Calculated properties

Formula & Symmetry & Case & Theory & Remark & Result \\
\hline
Ti4Ir4Si3Ge & Pm & - & r2SCAN meta-GGA & - & mean Si–neighbor distance (9 nearest neighbors) 2.569 Å; mean Ge–neighbor distance (9 nearest neighbors) 2.607 Å \\
InMgScZn & No. 216 & (110) surface plane, film 12.0 angstroms in thickness & HISS & doubtful & density of electronic states g(E) within roughly 0.2 eV on either side of the Fermi level 0.352 states/eV per atom \\
Mg6CoSn2 & P-62m & Al substituting for Mg (13-fold site), 1 in 18 & HSE06 hybrid DFT & - & density of electronic states g(E) within roughly 0.4 eV on either side of the Fermi level 0.305 states/eV per atom \\
As3La6Se2Te & No. 2 & Cl substituting for Se (ClSe), site fraction 1/6 & r2SCAN meta-GGA & - & energy of substitution 0.6 eV \\